DFT results

When the H-decorated Σ3(112)/[1-10] STGB in fcc-Ir (solute coverage 1.38 atoms/nm²) is calculated with PBEsol (remark: the same calculation in r2SCAN missed its lab check), the E_seg at the most stable site (reference: most stable site in bulk Ir, negative = bound) is -0.63 eV.